Calculated properties

| Crystal | System | Theory | Remark | Substitutional Mg energy relative to the most stable Mg site there [eV] | Energy of substitutional Mg paired with an Cu-site vacancy, relative to the lowest-energy Mg state there [eV] |
|---|---|---|---|---|---|
| Mg diffusion along the coincidence interface of Cu(111) with bcc Ta(110) | matched at 14:10 surface cells, rotated by 10.2°, Ta strained by 3.1% and -2.7% | DFT-r2SCAN | this method missed its lab check; an idealized interface | 0.00 | 0.37 |